First-principles data

formula; functional; log₁₀ of the forward rate constant k_f (s⁻¹) at 200 °C; log₁₀ of the forward rate constant k_f (s⁻¹) at 300 °C; log₁₀ of the forward rate constant k_f (s⁻¹) at 400 °C; common logarithm of the rate constant of the back reaction in s⁻¹ per site, at 300 °C and unit coverages
reaction Si(CH3)2(N(CH3)2)* → Si(CH3)(N(CH3)2)* + CH3* on Mo(110); harmonic transition-state theory on RPBE//rev-vdW-DF2; 6.6; 7.7; 8.5; 3.0